DFT results

Q: What does GAM give for B3N2P (I-4m2) (remark: doubtful)?
A: The orientationally averaged effective hole mass (harmonic average) is 0.278 mₑ.

Task: estimate the r2SCAN+D3(BJ)-ATM result for Li2InAlSe3S (Cm) (remark: doubtful).
Answer: orientationally averaged effective hole mass (harmonic average) 0.979 mₑ

Task: estimate the r²SCAN result for Zn₄CdS₅ (#119).
Answer: orientationally averaged effective hole mass (harmonic average) 0.423 mₑ

Task: estimate the GGA-PBEsol result for Ba₃SSe₂ (#164).
Answer: orientationally averaged effective hole mass (harmonic average) 0.495 mₑ, G_Hill 23.74 GPa, Hill-averaged Young's modulus 60.01 GPa, single-crystal elastic constant C11 72.09 GPa and single-crystal elastic constant C12 23.38 GPa

Task: estimate the GGA-PBEsol result for Zn₃Se₂Te (#156).
Answer: orientationally averaged effective hole mass (harmonic average) 0.233 mₑ, G_Hill 26.14 GPa, Hill-averaged Young's modulus 68.26 GPa, single-crystal elastic constant C11 95.23 GPa and single-crystal elastic constant C12 43.52 GPa

Q: What does GGA-PBEsol give for ScTaN₂O (#26)?
A: The orientationally averaged effective hole mass (harmonic average) is 0.660 mₑ, the G_Hill is 37.21 GPa, the Hill-averaged Young's modulus is 103.3 GPa, the Poisson's ratio (Voigt–Reuss–Hill average) is 0.388 and the longitudinal sound velocity vl (polycrystalline) is 5.184 km/s.

Q: What does DFT-LDA give for CaMg₂CdO₄ (#65) (remark: doubtful)?
A: The orientationally averaged effective hole mass (harmonic average) is 0.884 mₑ.

Q: What does EV93 give for AlGa₃Se₄ (#5) (remark: doubtful)?
A: The orientationally averaged effective hole mass (harmonic average) is 0.690 mₑ.

Task: estimate the r²SCAN result for NaRuF₆ (#149) (remark: doubtful).
Answer: orientationally averaged effective hole mass (harmonic average) 5.512 mₑ

Q: What does mBJ give for aluminium monoxycarbide (Al₂CO) (#166)?
A: The orientationally averaged effective hole mass (harmonic average) is 0.696 mₑ.

Task: estimate the r²SCAN result for Ba₂Bi₂O₂Se₃ (#12) (remark: doubtful).
Answer: orientationally averaged effective hole mass (harmonic average) 0.638 mₑ

Q: What does DFT-LDA give for CuAl₄InO₈ (#160) (remark: doubtful)?
A: The orientationally averaged effective hole mass (harmonic average) is 4.603 mₑ.

Q: What does HLE16 give for CdHe2TiF6 (Fm-3m) (remark: doubtful)?
A: The orientationally averaged effective hole mass (harmonic average) is 5.845 mₑ.

Q: What does r²SCAN give for Rb₂NaRhI₂Br₄ (#12) (remark: doubtful)?
A: The orientationally averaged effective hole mass (harmonic average) is 3.302 mₑ.

Task: estimate the GGA-PBEsol result for BaCa₃Se₄ (#65).
Answer: orientationally averaged effective hole mass (harmonic average) 0.413 mₑ, G_Hill 29.80 GPa, Hill-averaged Young's modulus 74.15 GPa, Poisson's ratio (Voigt–Reuss–Hill average) 0.244 and longitudinal sound velocity vl (polycrystalline) 4.532 km/s

Task: estimate the GGA-PBEsol result for ScWN3 (R3c) (remark: doubtful).
Answer: orientationally averaged effective hole mass (harmonic average) 0.772 mₑ